Computed values

Compound & Symmetry & Case & Theory & Remark & Formation energy E_f [eV] \\
\hline
UNi4Zn & F-43m, cubic & neutral U vacancy (V_U), 24-atom supercell, referenced to the pure elements & rMS-RPBEl & doubtful: it includes the strain energy of another functional's geometry & 2.36 \\